Calculated properties

We ran r2SCAN on F3Sn (R-3, no. 148) and found that its volumetric mass density is 4.29 g/cm³, its energy relative to competing phases is 29 meV/atom and its cohesive energy per atom is 4.05 eV/atom.

When PdScSn (F-43m, no. 216) is calculated with PBEsol, the volumetric mass density is 7.10 g/cm³ and the total DOS at the Fermi energy is 0.99 per eV per atom.

We ran r2SCAN on Cs2CaPbH6 (P4/mmm) and found that its volumetric mass density is 4.31 g/cm³, its energy relative to competing phases is 111 meV/atom and its cohesive energy per atom is 2.26 eV/atom.

We ran LDA on SbTeY (P4/nmm, no. 129) and found that its volumetric mass density is 7.08 g/cm³ and its total DOS at the Fermi energy is 0.24 per eV per atom.